Crystal & Space group & Functional & Theoretical minimum direct energy gap less the fundamental gap with the dielectric-dependent range-separated hybrid DD-RSH-CAM [eV] \\
\hline
AgAlTe2 & I-42d & DD-RSH-CAM with spin-orbit coupling & 0.00 \\
Li$_{2}$CuVS$_{4}$ & I-4 & DD-RSH-CAM with spin-orbit coupling & 0.35 \\
lead fluoride iodide & Pnma & DD-RSH-CAM with spin-orbit coupling & 0.24 \\
MgAl$_{6}$P$_{6}$Te & P6$_{3}$ & DD-RSH-CAM with spin-orbit coupling & 0.16 \\
Cs$_{2}$TlScF$_{6}$ & I4/m & DD-RSH-CAM with spin-orbit coupling & 0.13 \\
Tl2IBr & R-3m & DD-RSH-CAM with spin-orbit coupling & 0.00 \\
Ga2TeS2 & I41md & DD-RSH-CAM with spin-orbit coupling & 0.07 \\
NaInTe$_{2}$ & I-42d & DD-RSH-CAM with spin-orbit coupling & 0.00 \\
calcium metastannate & Pnma & DD-RSH-CAM with spin-orbit coupling & 0.00 \\
CsLuO$_{2}$ & P6$_{3}$/mmc & DD-RSH-CAM with spin-orbit coupling & 0.39 \\
In2Se3 & R3m & DD-RSH-CAM with spin-orbit coupling & 0.08 \\
In2Al5P7 & P3 & DD-RSH-CAM with spin-orbit coupling & 0.19 \\
alpha-trilithium hexahydroaluminate & - & DD-RSH-CAM & 0.22 \\
NaMgAs & Pnma & DD-RSH-CAM with spin-orbit coupling & 0.00 \\
K$_{4}$MgTe$_{3}$O$_{12}$ & R-3m & DD-RSH-CAM with spin-orbit coupling & 0.32 \\
B4 magnesium monosulfide & - & DD-RSH-CAM & 0.00 \\